Relaxed structures from a DFT study of the reaction RuF5* → RuF4* + F* on Ru/Si-terminated CsCl-type RuSi(110) precovered with 10.3 H per nm²

They can include metastable forms and reference structures, such as a clean host or a free molecule. Learned potentials proposed many of the starting structures, and made any amorphous part.

A slab (H10Ru32Si32), relaxed in rev-vdW-DF2 with the first 32 atoms held:
74
Lattice="10.1525 0 0 -3.3842 9.5719 0 0 0 22.5" pbc="T T F"
Ru 0.846 1.196 6
Si 3.384 1.196 6
Ru 5.922 1.196 6
Si 8.46 1.196 6
Si 0 3.59 6
Ru 2.538 3.59 6
Si 5.076 3.59 6
Ru 7.614 3.59 6
Ru -0.846 5.982 6
Si 1.692 5.982 6
Ru 4.23 5.982 6
Si 6.768 5.982 6
Si -1.692 8.375 6
Ru 0.846 8.375 6
Si 3.384 8.375 6
Ru 5.922 8.375 6
Si 0 0 8.072
Ru 2.538 0 8.072
Si 5.076 0 8.072
Ru 7.614 0 8.072
Ru -0.846 2.393 8.072
Si 1.692 2.393 8.072
Ru 4.23 2.393 8.072
Si 6.768 2.393 8.072
Si -1.692 4.786 8.072
Ru 0.846 4.786 8.072
Si 3.384 4.786 8.072
Ru 5.922 4.786 8.072
Ru -2.538 7.179 8.072
Si 0 7.179 8.072
Ru 2.538 7.179 8.072
Si 5.076 7.179 8.072
Ru 0.818 1.215 10.135
Ru 5.895 1.224 10.082
Ru 2.513 3.609 10.134
Ru 4.266 5.957 10.126
Ru 0.811 8.393 10.082
Ru 5.959 8.35 10.126
Si 3.4 1.186 10.181
Si 8.442 1.179 10.195
Si 0.007 3.585 10.214
Si 5.088 3.6 10.194
Ru 7.622 3.582 10.166
Ru -0.836 5.978 10.167
Si 1.704 6.006 10.195
Si 6.766 5.984 10.216
Si -1.698 8.361 10.194
Si 3.362 8.392 10.152
Ru 2.566 7.232 12.106
Ru 4.19 9.529 12.106
Ru 2.525 0.012 12.171
Si 10.142 0.001 12.196
Si 6.729 2.322 12.207
Si 1.702 2.387 12.211
Ru 4.215 2.4 12.171
Si -1.688 4.783 12.181
Si 3.381 4.795 12.196
Si 0.055 7.241 12.208
Ru 9.302 2.379 12.286
Ru 0.86 4.794 12.286
Ru 5.933 4.781 12.278
Ru -2.529 7.169 12.279
Si 5.074 7.182 12.274
Si 5.063 0.008 12.431
H -0.101 1.826 13.631
H 8.538 2.865 13.643
H 6.659 4.243 13.637
H 1.626 4.271 13.633
H 5.182 5.304 13.634
H 0.148 5.361 13.64
H -1.781 6.664 13.638
H 6.877 7.702 13.634
H 2.233 0.237 13.769
H 3.906 2.602 13.769
